Simulation summary

monoclinic Se₄SnTa (No. 10), 2D slab, 1 ML by r²SCAN+rVV10 (remark: doubtful: it includes the strain energy of another functional's geometry) -> cleaving energy 0.30 J/m²
monoclinic Mo₂NbW₂ (010) surface (No. 8), d_slab = 6.8 Å by SevenNet-l3i5 (machine-learned potential) -> γ_surf 2.71 J/m²
Hf2CN (C2), S substituting for C (site 3 of 3), 1 in 9 by PET-OMAD-S (machine-learned potential) -> substitutional energy 0.64 eV
monoclinic Co₅Ru (No. 12) by DFT-PBEsol (remark: doubtful) -> N(E) within ~0.2 eV of EF 1.508 states/eV per atom, spin polarisation near the Fermi level -27.16 %
cubic FHSr (No. 216) by DFT (r2SCAN) -> ω_max(Γ) of the simulation cell 939.7 cm^-1, formation energy referenced to the Fm3̄m phases of SrF₂ and SrH₂ 5.124 meV atom⁻¹
ILuPTl, 2D slab by hybrid DFT (HSE06) (remark: doubtful) -> ionization potential 6.02 eV
W2MoSi6 (C222), neutral Si-on-Mo antisite, 36-atom cell, from the pure elements by DFT-PBE (remark: doubtful: it includes the strain energy of another functional's geometry) -> E_f 4.79 eV
BFe, (001)-oriented film, approximately 8 Å thick by DFT-PBEsol -> net magnetic moment μ 0.80 μB/atom
orthorhombic Si₆Ta₂W (001) surface (No. 21), d_slab = 6.5 Å by DFT-PBEsol -> γ_surf 2.51 J/m²
rock-salt CGe (001) surface (No. 225), d_slab = 6.5 Å by revPBE -> vacuum work function 4.54 eV
tetragonal SiTa₂ (No. 140), tin substitutional on tantalum (Sn_Ta), site fraction 1/16 by DFT (r2SCAN) -> N(E) within ~0.4 eV of EF 0.518 states/eV per atom
monoclinic MoSe₄W (No. 12) by PBE+D3(BJ) -> lattice parameter a 26.14 angstrom, lattice constant b 3.279 angstrom, length of lattice vector c 5.680 angstrom, mass density 8.327 g/cc, average nearest-neighbor distance 2.529 angstrom, β angle of the conventional unit cell 102.5 °
In2SeS (R3m) by rVV10 -> E_f -0.54 eV/atom
Ag3Cu5O4 (Cm), Pb substituting for Cu (site 1 of 4), 20% Pb by DFT-PBEsol (remark: doubtful) -> lattice parameter a 6.187 angstrom, lattice constant b 5.843 angstrom
monoclinic SbSn₅ (No. 8) by MACE-MPA-0 (machine-learned potential) -> lowest zone-center optical phonon frequency (negative if imaginary) 28.65 cm^-1
monoclinic Al₃Zn₂ (001) surface (No. 12), d_slab = 11.9 Å by SevenNet-0 (machine-learned potential) -> γ_surf 0.51 J/m²